Computed values

Calculations on Mg2ScTaN4 (P2/m, monoclinic) with r2SCAN yield an elastic constant (C11) of 384 GPa, an elastic constant (C12) of 89.9 GPa, an elastic constant (C13) of 80.7 GPa, an elastic constant (C22) of 478 GPa, an elastic constant (C23) of 76.9 GPa and an elastic constant (C33) of 466 GPa. With r2SCAN, we obtain for WNi4P16 (C2/c, monoclinic) an elastic constant (C46) of -3.1 GPa. With r2SCAN, we obtain for AgScF4 (P21/c, monoclinic) an elastic constant (C11) of 62.3 GPa, an elastic constant (C12) of 43.2 GPa, an elastic constant (C13) of 33.3 GPa, an elastic constant (C22) of 77.9 GPa, an elastic constant (C23) of 48.9 GPa and an elastic constant (C33) of 87.7 GPa. With r2SCAN, we obtain for TmCd3 (Cmcm) an elastic constant (C11) of 80.9 GPa, an elastic constant (C12) of 54.1 GPa, an elastic constant (C13) of 51.8 GPa, an elastic constant (C22) of 105 GPa, an elastic constant (C23) of 34.8 GPa and an elastic constant (C33) of 129 GPa. Calculations on Nd3Ga (Pm-3m, cubic) with r2SCAN yield an elastic constant (C11) of 70.7 GPa, an elastic constant (C12) of 33.1 GPa and an elastic constant (C44) of 24.2 GPa. Calculations on Ca2YHfSb4 (P2/m, monoclinic) with r2SCAN+rVV10 yield an elastic constant (C46) of 19.7 GPa. Calculations on Ag2HgSnTe2S2 (C2, monoclinic) with r2SCAN+rVV10 yield an elastic constant (C11) of 61.8 GPa, an elastic constant (C12) of 39.1 GPa, an elastic constant (C13) of 32.2 GPa, an elastic constant (C22) of 51.2 GPa, an elastic constant (C23) of 38.2 GPa and an elastic constant (C33) of 58.0 GPa. With r2SCAN+rVV10, we obtain for Ta4MoSe10 (Cm, monoclinic) an elastic constant (C11) of 73.1 GPa, an elastic constant (C12) of 33.0 GPa, an elastic constant (C13) of 48.3 GPa, an elastic constant (C22) of 175 GPa, an elastic constant (C23) of 24.0 GPa and an elastic constant (C33) of 72.3 GPa. With r2SCAN, we obtain for LiEuTiO4 (Pbcm, orthorhombic) an elastic constant (C44) of 83.6 GPa, an elastic constant (C55) of 67.9 GPa and an elastic constant (C66) of 84.5 GPa. Calculations on trigallium heptachloride (Ga3Cl7) (Pna21, orthorhombic) with r2SCAN+rVV10 yield an elastic constant (C11) of 19.1 GPa, an elastic constant (C12) of 6.3 GPa, an elastic constant (C13) of 8.2 GPa, an elastic constant (C22) of 21.4 GPa, an elastic constant (C23) of 11.9 GPa and an elastic constant (C33) of 14.1 GPa. With r2SCAN+U, we obtain for SrAg2FeF8 (P2/m, monoclinic) an elastic constant (C46) of -3.0 GPa. With r2SCAN, we obtain for La3B4 (Immm, orthorhombic) an elastic constant (C11) of 317 GPa, an elastic constant (C12) of -1.3 GPa, an elastic constant (C13) of 8.8 GPa, an elastic constant (C22) of 125 GPa, an elastic constant (C23) of 37.3 GPa and an elastic constant (C33) of 84.0 GPa. With r2SCAN, we obtain for La2Mo2Si2C (C2/m, monoclinic) an elastic constant (C44) of 86.6 GPa, an elastic constant (C55) of 54.3 GPa, an elastic constant (C66) of 66.8 GPa, an elastic constant (C15) of 9.0 GPa, an elastic constant (C25) of -14.0 GPa and an elastic constant (C35) of -22.6 GPa. Calculations on Ca2RhTiO6 (P21/c, monoclinic) with r2SCAN yield an elastic constant (C44) of 99.6 GPa, an elastic constant (C55) of 81.2 GPa, an elastic constant (C66) of 98.2 GPa, an elastic constant (C15) of -2.0 GPa, an elastic constant (C25) of -6.4 GPa and an elastic constant (C35) of 10.1 GPa. With r2SCAN, we obtain for Y3Mg2Pd2CuAl (Amm2, orthorhombic) an elastic constant (C44) of 33.0 GPa, an elastic constant (C55) of 46.6 GPa and an elastic constant (C66) of 35.7 GPa. Calculations on Ca2Mn2C3 (C2/m, monoclinic) with r2SCAN yield an elastic constant (C46) of 9.2 GPa. Calculations on Nb2PdSe4S2 (C2/m, monoclinic) with r2SCAN+rVV10 yield an elastic constant (C44) of 20.3 GPa, an elastic constant (C55) of 17.4 GPa, an elastic constant (C66) of 9.9 GPa, an elastic constant (C15) of 2.0 GPa, an elastic constant (C25) of 3.9 GPa and an elastic constant (C35) of 20.6 GPa. With r2SCAN, we obtain for Co5Al4Si (P4/mmm, tetragonal) an elastic constant (C11) of 314 GPa, an elastic constant (C12) of 135 GPa, an elastic constant (C13) of 152 GPa, an elastic constant (C33) of 298 GPa, an elastic constant (C44) of 154 GPa and an elastic constant (C66) of 154 GPa. Calculations on AlVO3 (P1) with r2SCAN+U yield an elastic constant (C24) of -7.5 GPa, an elastic constant (C25) of -1.8 GPa, an elastic constant (C26) of 0.6 GPa, an elastic constant (C34) of -12.7 GPa, an elastic constant (C35) of 1.1 GPa and an elastic constant (C36) of -0.6 GPa. With r2SCAN, we obtain for LaGa4 (Imma) an elastic constant (C44) of 38.9 GPa, an elastic constant (C55) of 30.9 GPa and an elastic constant (C66) of 48.8 GPa. Calculations on Sc4Co2NiGa (R-3m, rhombohedral) with r2SCAN yield an elastic constant (C11) of 186 GPa, an elastic constant (C12) of 60.9 GPa, an elastic constant (C13) of 47.7 GPa, an elastic constant (C33) of 199 GPa, an elastic constant (C44) of 61.8 GPa and an elastic constant (C14) of -11.3 GPa. With r2SCAN, we obtain for barium orthosilicate (Ba2SiO4) (Pnma, orthorhombic) an elastic constant (C44) of 41.4 GPa, an elastic constant (C55) of 37.1 GPa and an elastic constant (C66) of 27.6 GPa. With r2SCAN, we obtain for Ca5Cu2Ir2O12 (P1, triclinic) an elastic constant (C24) of 6.9 GPa, an elastic constant (C25) of 8.2 GPa, an elastic constant (C26) of -6.9 GPa, an elastic constant (C34) of 6.0 GPa, an elastic constant (C35) of -0.1 GPa and an elastic constant (C36) of -1.3 GPa. With r2SCAN+rVV10, we obtain for cubic antiperovskite Sr3SnO an elastic constant (C11) of 103 GPa, an elastic constant (C12) of 24.7 GPa and an elastic constant (C44) of 43.2 GPa.